First-principles data

Calculations on spinel Co$_2$ZnO$_4$ (temperature: 300) with r2SCAN+U+rVV10 yield a lattice thermal conductivity along c at 300 K by the Boltzmann equation in r2SCAN+U of 63.81 W/(m K).
With perturbation theory (r2SCAN), we obtain for rhombohedral SnGeTe$_2$ (R3m) (temperature: 600, bands: hse06, carriers: electrons, doping: 19) an electronic permittivity, as AMSET was given it of 39.5.
With r²SCAN, we obtain for TaNbN2 (P3m1) a bulk modulus of 346 GPa.
Calculations on tetragonal BeZn$_4$O$_5$ (I$\bar{4}$) with r²SCAN yield a net moment of 0.00 μB/atom.
With r²SCAN, we obtain for orthorhombic WInO$_4$ (Pnma) an energy of formation of -2.02 eV/atom.
With r2SCAN+rVV10, we obtain for tetragonal PdSi$_3$P$_4$ (I$\bar{4}$2m) an energy of formation of -0.25 eV/atom.
With r2SCAN, for one domain at 0 K, we obtain for monoclinic Cs3TaNb2O6F6 (Pc) a size of the longitudinal piezoelectric coefficient d along c of 12.4 pC/N.
With r2SCAN+D4, we obtain for monoclinic HgBiSbS$_4$ (C2/m) a net moment of 0.00 μB/atom.
With Boltzmann equation in r2SCAN+U, with V's mass set to 24.3, we obtain for cubic VMg$_3$O$_4$ (Pm$\bar{3}$m) (temperature: 300, mass of: V, mass: 24.3) (remark: without scattering by spins) a mean lattice thermal conductivity at 300 K by the Boltzmann equation in r2SCAN+U, with one element's mass changed of 45.44 W/(m K), a lattice thermal conductivity in its best direction at 300 K by the Boltzmann equation in r2SCAN+U, with one element's mass changed of 45.44 W/(m K), a lattice thermal conductivity in its worst direction at 300 K by the Boltzmann equation in r2SCAN+U, with one element's mass changed of 45.44 W/(m K), a ratio of the best direction's lattice thermal conductivity to the worst's at 300 K by the Boltzmann equation in r2SCAN+U, with one element's mass changed of 1.00, a mean lattice thermal conductivity with one isotope of each element at 300 K by the Boltzmann equation in r2SCAN+U, with one element's mass changed of 49.24 W/(m K) and a lattice thermal conductivity along a at 300 K by the Boltzmann equation in r2SCAN+U, with one element's mass changed of 45.44 W/(m K).
Calculations on monoclinic LiNiCrP$_2$O$_8$ (Cm) with r2SCAN+U yield a density of 3.94 g/cm³ and an energy above competing phases of 13 meV/atom.
With r2SCAN+rVV10, we obtain for rhombohedral LaKSe$_2$ (R$\bar{3}$m) a change of the mean refractive index with pressure of 16.95 10⁻³ per GPa, a largest stress-optic coefficient of 13.85 per TPa, a largest acousto-optic figure of merit for longitudinal sound of 12.80 10⁻¹⁵ s³/kg and a largest Brillouin figure n⁷p²/ρv of 359 10⁻⁹ m² s/kg.
Calculations on orthorhombic Sn$_2$ZrO$_6$ (Cmmm) with GGA-PBEsol yield a theoretical band gap of 1.76 eV.